Simulation summary

HCl-exposed a-HfO2 (initially 6.7 OH/nm²), HCl uptake 1.7 nm⁻², 1.20 nm² slab cell by r²SCAN+rVV10 (remark: from a provisional projection; one patch of a glass that a learned potential made) => average H–O ICOHP of added H bonded to 1 O -9.19 eV, mean H-O bond order (ICOBI) for added H bonded to 1 O 0.76
near-interfacial O_i defect in an a-HfO2/a-InGaZnO4 stack, 1.8 Å into the amorphous HfO2 from interface 1, bonded to 3 Hf at charge +2, bonded to 1 Ga + 2 Hf + 1 In at charge -2 by HSE06 hybrid DFT (remark: one site in one model; the defect moves or rebonds away from this site; not converged with the cell's size; this method missed its lab check; includes rebonding) => ΔQ (+2/0) 21.5 amu^½ Å
gaseous CdCl⁻, singlet, anion of: cadmium monochloride by ωB97X-D3(BJ) => internuclear separation R(Cd–Cl) 2.685 Å
perovskite SrZrO3 with 2 Ca for Sr in 8 formula units, one quasi-random cell, stress-free, space group P21/m, pseudocubic axes a ≤ b ≤ c, single domain at 0 K and fixed strain by DFT (PBEsol) (remark: the same calculation in r2SCAN+rVV10 missed its lab check) => mean static relative permittivity 38.1, static dielectric constant along a 43.3, static dielectric constant along b 38.8, static permittivity parallel to the c axis 32.2
gaseous GeBr3I⁺, doublet, cation of: tribromoiodogermane by ωB97X-D3(BJ) => Hirshfeld charge on Ge 0.36 e, Hirshfeld q_min(Br) 0.07 e, most positive Br net atomic charge by Hirshfeld partitioning 0.13 e, Hirshfeld charge on I 0.38 e, Hirshfeld atomic spin population of germanium 0.01, lowest spin population on an individual bromine atom from Hirshfeld analysis 0.00
amorphous SiO2 with 4.1 F per nm², RuO4 adsorbed, 1.45 nm² cell by rev-vdW-DF2//r²SCAN+rVV10 (remark: not checked against measurements; one patch of a glass that a learned potential made; the slab has a lower form) => molecular ΔE_ads (negative for binding) -0.40 eV
gaseous Mg(OAc)2⁻, doublet, anion of: bis(acetato)magnesium by ωB97X-D3(BJ) (remark: the ion is at best metastable) => shortest Mg–O bond length (central atom to ligand) 2.099 Å, longest center-to-ligand Mg–O distance 2.152 Å, smallest angle subtended at magnesium by two bonded oxygen atoms 62 °, largest O–Mg–O bond angle 147 °
amorphous In-Ga-Zn-O (In:Ga:Zn = 1:4:1), In atom (neighbours O at 2.10, 2.10, 2.12, 2.14 and 2.17 Å; nearest metal Ga at 3.26 Å; 4.43 Å from the defect) at an O vacancy (charge +1; the missing O was bonded to 3 Ga and 1 Zn; nearest metals Ga at 1.7 Å, Ga at 2.0 Å, Ga at 2.4 Å, Zn at 2.6 Å and Ga at 3.6 Å) by HSE06 on r²SCAN geometries (remark: a learned potential made the glass; this form is never the stable one in HSE06) => s-channel spin population in the atom's projector augmented-wave sphere 0.003 electrons, p spin population ρ_p inside the atom's PAW sphere 0.001 electrons, d-projected spin population within the atomic PAW sphere 0.001 electrons
a-SiCN:H (39 at.% H, Si36N22C28H54), reaction Si-N + H2S → Si-SH + H-N of one molecule with one Si-N bond, at one 1.73 Å bond taken as typical, where the attacked silicon bonds to 2 N and 2 C and the departing nitrogen to 1 H and 2 Si, making angles of 121° and 123° with the bond by rev-vdW-DF2 on r²SCAN+rVV10 geometries (remark: the same calculation in r2SCAN+rVV10 missed its lab check on reaction energies; the glass is a bond-switching model; the attacked bond doesn't fully break) => net reaction energy E_rxn (reference: molecule in vacuum and empty glass matrix, negative values favorable) 0.86 eV
2×1 reconstruction of the clean Si(001) surface, reaction SiH2(g) → SiH2* (addition to dangling bonds; the Si atom bridges the two sites) at neighbouring atoms of two dimers in one row (bare Ge and bare Ge), in-plane supercell area 2.36 nm² by r²SCAN+rVV10 (remark: a state with two lone dangling bonds may have a lower, spin-polarized form) => length of the shorter of the two newly formed Si–Ge bonds in the product 2.44 Å, d(Si–Ge) in the product (longer of the two new bonds) 2.45 Å
hexagonal ZnO (P63mc) in which Si substitutes for 2.08% of the Zn (dopant concentration 8.8×10²⁰ cm⁻³), periodic dopants in charge state q = 0, undoped lattice parameters from r2SCAN, w/o SOC by HSE06 on r²SCAN geometries (remark: not checked against measurements) => free-electron-to-donor ratio n/N_D 2, calculated forbidden energy gap of the dopant-free host 2.513 eV
gas-phase reaction Ta(NEt)(OiPr)3 → Ta(NEt)(OH)(OiPr)2 + propene by transition-state theory on PBE0-D3(BJ) (remark: not checked against measurements) => log10 of the high-pressure-limit rate constant in s⁻¹ at 200 °C -13.8, log10 of the high-pressure-limit rate constant in s⁻¹ at 300 °C -8.9, log10 of the high-pressure-limit rate constant in s⁻¹ at 400 °C -5.5
Mg4Rh7P6 [Im-3m], at the r2SCAN equilibrium geometry by r2SCAN meta-GGA => ρλ at constant λ 30.3 ×10⁻¹⁶ Ω m²
dissociative electron ionisation of isolated RuI2(CO) (products: RuI2, CO⁺, 2 e⁻) by r²SCAN-D4//ωB97X-D3(BJ) (remark: not checked against measurements) => thermochemical threshold E_th(0 K) 15.80 eV
transition state of the gas-phase reaction Hf(CH3O)(MeCp)2(CH3) + cyclo[CH2SiH2CH2SiH2] → Hf(CH2SiH2CH2SiH2CH3)(CH3O)(MeCp)2, singlet path; second reactant: a molecular model of a carbosilane ring of two Si; surface modeled: a low-k organosilicate by ωB97X-D3(BJ) (remark: another of the model's groups binds in the highest saddle, which may lie too low) => forming Si–C bond length 2.19 Å, Mayer bond order (MBO) of the Si–C bond being formed 0.53
the gas-phase reaction SeF2 + NH3 → SeF(NH2) + HF by ωB97M(2)//PBE0-D3(BJ) (remark: not checked against measurements; the barrier from the reactants' complex may be much higher) => enthalpy of activation at 298 K (one step, relative to separated reactants) 99.3 kJ/mol
α-TeO2 [P4_12_12], Cr on the Te site (CrTe) by DD-RSH-CAM (remark: less sure for a partly filled d or f shell; the host's gap may be too wide; this method missed its lab check) => acceptor ionization energy (0/-) 0.85 eV, (0/-) charge transition level below the CBM 4.08 eV, (-/2-) charge transition level above the VBM 3.09 eV, (-/2-) charge transition level below the CBM 1.84 eV
Mo [Im-3m], step along [1-10] on the (110) surface, unreconstructed, monatomic step, from vicinal (9 9 -2), terrace width 14.1 Å by DFT (PBEsol) (remark: such dipoles came out smaller than the few measured ones) => step-induced dipole moment μ per edge repeat (μ > 0 lowers the work function) 0.348 D
BaPt2Cd4 [P4_2/mnm], at the r2SCAN equilibrium geometry by HSE06 hybrid DFT => G/A (ballistic) across (001) 0.481 ×10¹⁵ S/m², G/A (ballistic) across (100) 0.358 ×10¹⁵ S/m², G/A (ballistic) across (110) 0.369 ×10¹⁵ S/m², G/A (ballistic) across (101) 0.486 ×10¹⁵ S/m², G/A (ballistic) across (111) 0.477 ×10¹⁵ S/m²
N_Si–H complex near the Si(001)/Al2O3 interface, 3.5 Å deep in Si, interface 1, top Al2O3/Si(001) interface by HSE06 hybrid DFT (remark: one site in one model; the passivant doesn't stay bonded at the defect; not checked against measurements) => passivation reaction energy ΔE_r (products minus reactants, H2 molecules as the atom reservoir, E_F at mid-gap of Si) -0.80 eV
H interstitial near the interface of SiO2 and Si0.5Ge0.5(001) strained to Si, site 8.4 Å into the Si0.5Ge0.5 layer from interface 1, +1 charge state bonded to 1 Ge + 1 Si, -1 charge state bonded to 1 Si by TASK (remark: one site in one model; one charge is only metastable; the same calculation in HSE06 missed its lab check) => energy of the 0/-1 transition level relative to the valence-band edge of Si0.5Ge0.5 -0.11 eV
gaseous IF3⁺, doublet, cation of: iodine trifluoride by ωB97X-D3(BJ) => ω_1 (harmonic, 6 modes in ascending order) 117 1/cm, ω_2 (harmonic, 6 modes in ascending order) 230 1/cm, ω_3 (harmonic, 6 modes in ascending order) 337 1/cm, ω_4 (harmonic, 6 modes in ascending order) 670 1/cm, ω_5 (harmonic, 6 modes in ascending order) 699 1/cm, ω_6 (harmonic, 6 modes in ascending order) 757 1/cm
gas-phase dissociative electron attachment e⁻ + SnMeCl → SnCl⁻ + CH3 by r²SCAN-D4//ωB97X-D3(BJ) (remark: not checked against measurements) => thermochemical threshold E_th(0 K) 0.73 eV
the reaction CH3N(CH2)CH2CH(CH3)O* → CH3N(CH)CH2CH(CH3)O* + H* on Ni(111) by optB88-vdW//rev-vdW-DF2 (remark: not checked against measurements) => energy change of the surface reaction, each species adsorbed on its own 0.03 eV
amorphous InGaZnO4 (quenching rate = 270 K/ps) with one O atom replaced by Cl, mean over sites, Fermi level at the conduction band minimum, against ½Cl2 and ½O2 by HSE06 (relaxed in HSE06) (remark: a learned potential made the glass; not checked against measurements; some of its traps are shallow in r2SCAN, and may ionise in a larger cell) => charged-state formation energy (q = -1) 2.85 eV
4 atomic planes of cubic (rock-salt) TaC(001) sandwiched between two fcc Rh(111) electrodes, layers given from bottom to top, coincidence supercell of 5:3:5 surface cells, strain ≤ 2.9%, close-packed directions rotated by 14° then 14° from one crystal to the next, both leads in the same orientation by PBEsol + Landauer transport (remark: the same calculation in r2SCAN missed its lab check on sharp joins of pure metals; an idealized interface) => AR 1.83 fΩ m², ⟨R⟩, average electron reflection probability 80.2 %, Landauer G/A 0.4374 ×10¹⁵ S/m²
gas-phase dissociative electron attachment e⁻ + TiCl3(NHMe) → TiCl2(NHMe)⁻ + Cl by B2GP-PLYP-D3(BJ)//ωB97X-D3(BJ) (remark: not checked against measurements) => thermochemical threshold E_th(0 K) 3.19 eV
bare, unpassivated (0001) surface of the α polymorph of Al2O3, Si atom (in H8NSi3; bonded to 3 H and N; one of 2 alike) of reacted trisilylamine (split into H8NSi3 (on Al and O) and H (on Al)), adsorption density 0.73 nm⁻² by r²SCAN ΔSCF on r²SCAN+rVV10 geometries (remark: not checked against measurements; other products may be lower) => Si 2p3/2 BE shift from the gas-phase SiH3(NSi2H6) value for Si with bonds to 3 H and N -1.48 eV, initial-state part of the Si 2p3/2 shift (relative to Si bonded to 3 H and N in gaseous SiH3(NSi2H6)) -0.53 eV, final-state (screening) part of the Si 2p3/2 shift (relative to Si bonded to 3 H and N in gaseous SiH3(NSi2H6)) -0.95 eV
amorphous In-Zn mixed oxide with a molar In-to-Zn ratio of 2:1, interstitial H (charge 0; as H on metal; nearest metals Zn at 1.7 Å, Zn at 2.4 Å, In at 2.8 Å, In at 3.1 Å and Zn at 3.2 Å) by r2SCAN meta-GGA (remark: not checked against measurements; a learned potential made the glass; the structure isn't a minimum in HSE06; this form is never the stable one in HSE06) => standard deviation of the full EPR spectrum due to In, Ga and H hyperfine splittings 18.6 mT, standard deviation of the full EPR spectrum due to In, Ga and H hyperfine splittings excluding the largest-contributing nucleus 7.4 mT, spin-density participation ratio normalised to a cell of about 170 atoms 0.033
GaN [P6_3mc], As on Ga's site at the inversion domain boundary of the type IDB* on (10-10), in the q = 0 charge state by HSE06 on r²SCAN geometries (remark: not checked against measurements) => segregation energy at the site closest to the fault plane (negative = bound) -0.335 eV
ZnTe [F-43m], slip by 1/2[110] on (001), d = 1.53 Å between the atomic planes on either side of the cut by PBEsol on r²SCAN geometries (remark: not checked against measurements) => unstable stacking-fault energy, also relaxed sideways 1300 mJ/m²
F_S in free-standing monolayer 1T-PtS2 by HSE06 hybrid DFT => thermodynamically stable charge state with the Fermi level at mid-gap 0.00 e, maximum stable defect charge q_max 1 e, q_min (stable charge states) -1 e